Simulation summary

With HSE06 hybrid DFT, we obtain for KGaSnSe4 (space group I222) a mean atomic volume of 33.1 A^3/atom. Calculations on orthorhombic Sb₂Se₃ with DFT (PBE) (remark: the highest of several in any direction) yield an ωLO(q → 0) of 221 cm⁻¹.